TaAsP [P4/nmm]; HSE (remark: doubtful: it includes the strain energy of another functional's geometry); enthalpy of formation -0.53 eV/atom
InGa<sub>2</sub>As<sub>2</sub>Sb [P3m1]; GGA-PBEsol; enthalpy of formation -0.14 eV/atom
RuPdCuGa [Pmmm]; r²SCAN; enthalpy of formation -0.22 eV/atom
Cu3Ti [Fm-3m]; PET-OMat-S (machine-learned potential); enthalpy of formation -0.07 eV/atom
SnHgS<sub>2</sub> [P-3m1]; TM; enthalpy of formation -0.37 eV/atom
TiTaCd<sub>2</sub> [P4/mmm]; GGA-PBEsol; enthalpy of formation 0.13 eV/atom
B2 W<sub>0.5</sub>Mo<sub>0.5</sub>; PET-OMAD-S (machine-learned potential); enthalpy of formation -0.01 eV/atom
Mo<sub>4</sub>C<sub>3</sub> [I4/mmm]; GGA-PBEsol; enthalpy of formation -0.07 eV/atom